First-principles data

When an In atom (bonded to 5 O and 1 H; to 6 O without the defect; 1.98 Å from the defect) at an O vacancy holding two H (charge 0; as two H on metals; the missing O was bonded to 2 In and 1 Zn; nearest metals In at 2.0 Å, In at 2.4 Å, Zn at 3.2 Å, Ga at 3.3 Å and Ga at 3.6 Å) in a-InGaZnO4 is calculated with DFT (r2SCAN) (remark: such values missed their lab check, which had only other elements; a learned potential made the glass), the ¹¹⁵In C_Q is 218 MHz and the EFG asymmetry parameter η is 0.23.

When the reaction Mo(MeCp)(CO)2(NO) → Mo(MeCp)(CO)(NO)* + CO (Mo(MeCp)(CO)2(NO) = dicarbonyl(methylcyclopentadienyl)(nitrosyl)molybdenum) at a full inhibitor layer of acetylacetone (enol) (bound by Hacac + NH2* → C5H7O2* + NH3; 3.4 per nm²) on amorphous Si3N4 with 4.3 NH2 and 4.3 NH per nm² (1.16 nm² cell, gas at 10 Pa) is calculated with transition-state theory on optB88-vdW//r²SCAN+rVV10 (remark: not checked against measurements; from a constrained structure, not a true saddle; its edge-sharing tetrahedra may be unusually reactive; one patch of a glass that a learned potential made; the final products' energy is unknown; the slab has a lower form; with estimated vibrations), the base-10 logarithm of the per-site net rate in s⁻¹ at 150 °C, assuming no competing reactions is -49.1, the base-10 logarithm of the per-site net rate in s⁻¹ at 250 °C, assuming no competing reactions is -40.0 and the base-10 logarithm of the per-site net rate in s⁻¹ at 350 °C, assuming no competing reactions is -33.9.